Task: estimate the SCAN+rVV10 result for VTi2Pt2S10 (P-3m1).
Answer: calculated band gap 0.00 eV

Q: What does DD-r2SCANH give for Y3ScO6 (R-3) (+2.25% biaxial strain in the (10-10) plane, other dimensions held)?
A: The calculated band gap is 6.89 eV.

Task: estimate the GGA-PBEsol result for Sr2Pt3AuGa4 (P-4m2) (on the lattice of Sr2Pt3AuSn4).
Answer: calculated band gap 0.00 eV

Task: estimate the DFT-LDA result for C6H8N10O10 (P-1) (-0.8% biaxial strain in the (010) plane).
Answer: calculated band gap 2.49 eV

Q: What does DFT-LDA give for InAl5Pt4 (Cm)?
A: The calculated band gap is 0.00 eV.

Q: What does r2SCANh give for barite-type CrBaO4?
A: The calculated band gap is 3.80 eV.
As measured, it has a band gap of 2.63 eV.

Q: What does GGA-PBEsol give for CdPbSTe (R3m) (at 1 GPa) (remark: doubtful: the gap is so narrow that the bands may be crossed or inverted)?
A: The calculated band gap is 0.02 eV.

Q: What does PBEsol0 give for BeP2 (P2_1/c) (at 2.5 GPa)?
A: The calculated band gap is 2.36 eV.